Calculated properties

The reaction As-As + HF → As-F + H-As of one molecule with one As-As bond in As2Se3 (amorphous) (minimum from a search over such bonds) was studied in r2SCAN+rVV10 (remark: this method missed its lab check on reaction energies; a learned potential made the glass), where its ΔrE relative to the infinitely separated molecule and glass, negative if exoergic equals -0.07 eV. The reaction La-O + NH3 → La-NH2 + H-O of one molecule with one La-O bond in La2Hf2O7 (amorphous) (typical-bond average, N = 3) was studied in r2SCAN on r2SCAN+rVV10 geometries (remark: the same calculation in r2SCAN+rVV10 missed its lab check on reaction energies; a learned potential made the glass; the search is unsure in glasses with a metal; at some sites the attacked bond doesn't fully break; at some sites it includes a lasting rearrangement of the glass; at some sites the energy may include a settling of the glass), where its ΔrE relative to the infinitely separated molecule and glass, negative if exoergic equals 1.44 eV. Within RPBE//rev-vdW-DF2, the reaction Hf(N(CH3)2)(NH2)(Cp)* → Hf(NH2)(Cp)* + N(CH3)2* on Hf/N-terminated HfN(100) (remark: this method puts whole depositions too far uphill) is found to have a ΔE of reaction with adsorbates at infinite separation of 0.12 eV. the dissociation of adsorbed CH3N(CH2)CH2CH2N(CH3)CH3 into adsorbed CH3N(CH3)CH2CH2NCH3 and CH2 on the Al-terminated NiAl(100) surface was studied in optB88-vdW//rev-vdW-DF2 (remark: not checked against measurements), where its ΔE of reaction with adsorbates at infinite separation equals -1.16 eV. N2H4* decomposition to NH2NH* and H* on the (111) face of iridium carrying 1.9 acetylacetonate groups per square nanometer (1.61 nm² cell, acac: acetylacetonate) was studied in rev-vdW-DF2 (remark: not checked against measurements), where its ΔE of reaction with adsorbates at infinite separation equals -0.08 eV. dissociation of adsorbed Al(Me-amd) into adsorbed Al and adsorbed Me-amd on Cu(111) (Me-amd: N,N'-dimethylacetamidinate) was studied in r2SCAN+rVV10//rev-vdW-DF2 (remark: this method puts whole depositions too far uphill), where its ΔE of reaction with adsorbates at infinite separation equals 1.41 eV. the reaction Co(tmeda)* → Co(CH3N(CH2)CH2CH2N(CH3)CH3)* + H* on Co/Si-terminated CoSi2(110) (tmeda: tetramethylethylenediamine) was studied in optB88-vdW//rev-vdW-DF2 (remark: this method puts whole depositions too far uphill), where its ΔE of reaction with adsorbates at infinite separation equals 0.06 eV. the reaction Cu(dmap)2* → Cu(CH3N(CH3)CH2C(CH3)O)(dmap)* + H* on Al/Cu-terminated θ-CuAl2(101) (dmap: 1-dimethylamino-2-propoxide) was studied in RPBE//rev-vdW-DF2 (remark: this method puts whole depositions too far uphill; a bond is so stretched that an adsorbate may be little more than its pieces), where its ΔE of reaction with adsorbates at infinite separation equals 1.19 eV. Within optB88-vdW//rev-vdW-DF2, the reaction MoO(acac)2* → Mo(acac)2* + O* on Mo(111) (acac: acetylacetonate) (remark: this method puts whole depositions too far uphill) is found to have a ΔE of reaction with adsorbates at infinite separation of 0.04 eV. Within PBE0-D3(BJ) on r2SCAN+rVV10 geometries, the reaction Si-O + NH3 → Si-NH2 + H-O of one molecule with one Si-O bond in ZrSiO4 (amorphous) (one reaction site chosen for a low transition state: 1.67 Å bond, attacked Si 4-fold coordinated by O, leaving O linked to 1 Si and 2 Zr, making angles of 98° and 105° with the bond) (remark: the same calculation in r2SCAN+rVV10 missed its lab check on reaction energies; a learned potential made the glass; other bonds change too; the search is unsure in glasses with a metal) is found to have a ΔrE relative to the infinitely separated molecule and glass, negative if exoergic of -0.97 eV. the reaction Al(hfac)* → Al* + hfac* on Al/Cu-terminated η2-CuAl(001) (axes b < c < a) (hfac: hexafluoroacetylacetonate) was studied in optB88-vdW//rev-vdW-DF2 (remark: this method puts whole depositions too far uphill), where its ΔE of reaction with adsorbates at infinite separation equals 0.32 eV. Within RPBE//rev-vdW-DF2, the reaction H2O* + F* → HF* + OH* on Pt(111) (remark: not checked against measurements) is found to have a ΔE of reaction with adsorbates at infinite separation of 0.08 eV. the elementary step *SiH2I2 → *SiHI2 + *H on Si-terminated C54-TiSi2(111) in the presence of 4.4 preadsorbed CH3CH(CH3)O per nm² (1.36 nm² of surface per periodic cell) was studied in RPBE//rev-vdW-DF2 (remark: not checked against measurements; the surface itself rearranges; the layer rearranges into a lower form than its reference; an adsorbed state may be short-lived; the layer rearranges into a higher form than its reference, and a lower one may exist; the layer has a lower arrangement that the search missed; the search may have missed a lower arrangement of the layer), where its ΔE of reaction with adsorbates at infinite separation equals 2.36 eV. the reaction SiI* → I* + Si* on Si-terminated Mo5Si3(110) was studied in RPBE//rev-vdW-DF2 (remark: not checked against measurements), where its ΔE of reaction with adsorbates at infinite separation equals -0.23 eV. Within HSE06-D3(BJ)//r2SCAN+rVV10, the reaction O-H* + AlCl3 → O-AlCl2* + HCl (first ligand exchange) on amorphous Ta2O5 with 4.7 OH per nm² (1.27 nm² cell) (remark: not checked against measurements; one patch of a glass that a learned potential made) is found to have an energy of reaction between isolated reactants and isolated products of -1.84 eV, an energy change from the separated reactants to the separated products, at the energetically preferred site found of -2.15 eV, a reaction energy from separated reactants to adsorbed products, before desorption of -2.38 eV and a desorption energy of the gas-phase product of 0.54 eV. Within RPBE//r2SCAN+rVV10, the ligand transfer F* + AlCl3 → Cl* + AlFCl2, which hands Cl to a top Ga atom (originally bonded to 5 F) on GaF3(01-12) slab at its fivefold-coordinated site (simulation cell with a 2.01 nm² cross-section parallel to the surface) (remark: not checked against measurements; the ligand ends on another atom) is found to have an energy of the separated products relative to the most strongly bound state found of 1.36 eV.